Crystal & Symmetry & Case & Method & Remark & Result & observed \\
\hline
MoSTe & - & ultrathin sheet & r2SCAN+rVV10 & doubtful & electron affinity (EA) 4.97 eV & - \\
CuInI4 & P3m1 & - & LDA & - & near-Fermi-level density of states (DOS, window half-width ≈ 0.4 eV) 0.778 states/eV per atom & - \\
tetragonal Cs$_{2}$CdPbBr$_{6}$ & P4/mmm, tetragonal & 2 + 2 superlattice & PBEsol & - & enthalpy of formation -1.38 eV per atom & - \\
rhombohedral As$_{2}$FeGaO$_{6}$ & R3m, rhombohedral & - & PBE & not the ground state & magnetic moment per atom 0.50 Bohr magnetons per atom & - \\
triclinic LaLuTa$_{2}$O$_{8}$ & P-1, triclinic & 2 + 2 superlattice & PBE & - & volume 13.0 Å³ per atom & - \\
zirconium disulfide & - & ultrathin sheet, two layers, parallel, S over a deeper S & LDA & - & electron affinity (EA) 5.67 eV & - \\
CuPt-type Ga$_{2}$AsSb & - & - & PET-OMat-S (machine-learned potential) & - & volume 26.9 Å³ per atom & - \\
InS & - & sheet, two layers, turned 180°, S over In & HSE06 & - & calculated band-gap energy 2.30 eV & - \\
α-titanium & P6$_{3}$/mmc, hexagonal & - & r2SCAN & - & near-Fermi-level density of states (DOS, window half-width ≈ 0.4 eV) 1.038 states/eV per atom & - \\
tetragonal Fe$_{2}$Co$_{3}$Pt$_{3}$ & P-4m2, tetragonal & - & PBE & - & volume 13.1 Å³ per atom & - \\
trigonal TiTaNbC$_{3}$ & P3m1, trigonal & - & WC & - & near-Fermi-level density of states (DOS, window half-width ≈ 0.4 eV) 0.316 states/eV per atom & - \\
ZrAsBr & - & ultrathin sheet, two layers, parallel, As over Br & LDA & - & calculated band-gap energy 1.09 eV & - \\
SnS2 & - & sheet, two layers, parallel, S over a deeper S & PBE+D3(BJ) & - & lattice parameter a 3.660 angstrom; ⟨d$_{NN}$⟩ 2.580 angstrom; vertical distance between the top and bottom atoms 8.789 angstrom; centre-to-centre interlayer spacing 5.826 angstrom & - \\
Ta$_{2}$SiS$_{2}$ & - & ultrathin sheet, two layers, turned 180°, S over S & rev-vdW-DF2 & - & work function 5.29 eV & - \\
orthorhombic ZrTi$_{2}$VSi$_{2}$Ge$_{2}$ & Pmm2, orthorhombic & 1 + 1 superlattice & PBEsol & - & near-Fermi-level density of states (DOS, window half-width ≈ 0.4 eV) 0.628 states/eV per atom & - \\
monoclinic Pd$_{2}$SnPtTe$_{4}$ & Pm, monoclinic & 1 + 1 superlattice & PBEsol & - & Pt–neighbour distance averaged over the 6 closest atoms 2.696 angstrom; Sn–neighbour distance averaged over the 6 closest atoms 2.836 angstrom & - \\
cubic VW & Pm-3m, cubic & 1 + 1 superlattice & PBE & - & calculated band-gap energy 0.00 eV & - \\
tetragonal Ru$_{4}$Zn$_{2}$SnGe & P4/mmm, tetragonal & 2 + 2 superlattice & PBEsol & - & enthalpy of formation -0.05 eV per atom & - \\
hexagonal VSiC$_{2}$ & P6$_{3}$mc, hexagonal & - & LDA & - & near-Fermi-level density of states (DOS, window half-width ≈ 0.4 eV) 0.556 states/eV per atom & - \\
orthorhombic HfZrV$_{2}$Si$_{2}$Ge$_{2}$ & Pmm2, orthorhombic & 1 + 1 superlattice & LDA & - & volume 15.5 Å³ per atom & - \\
Al4P3N & Amm2 & - & PET-OMAD-S (machine-learned potential) & - & enthalpy of formation -0.59 eV per atom & - \\
cubic AlLaO$_{3}$ & - & - & r2SCAN & - & calculated band-gap energy 4.02 eV & AlLaO3 (perovskite, R-3c): band gap = 5.6 eV \\
platinum diselenide & - & ultrathin sheet, two layers, parallel, Se over Pt & PBE+D3(BJ) & - & bilayer binding energy 0.445 J m⁻² & - \\
trigonal Hf$_{3}$Zr$_{3}$O$_{2}$ & P321, trigonal & 1 + 1 superlattice & RPBE & doubtful: it includes the strain energy of another functional's geometry & enthalpy of formation -1.24 eV per atom & - \\